Simulation summary

- the aqueous cleavage of the Si-F bond of Si(OSiH3)3-F (a cluster model of fluorinated SiO2) by H3PO4, 3 further explicit waters, etchant at 1 mol/L, associative path: ωB97M-V/SMD//B3LYP-D4 (remark: this method missed its lab check) Gibbs energy barrier at 25 °C (largest rise from the reactants or any minimum reached first) 73.0 kJ/mol, log10 of the Eyring rate per bond in s⁻¹ (25 °C, 1 mol/L of etchant) 0.0, log10 of the second-order Eyring rate constant per bond in L mol⁻¹ s⁻¹ (25 °C, dilute limit) 0.0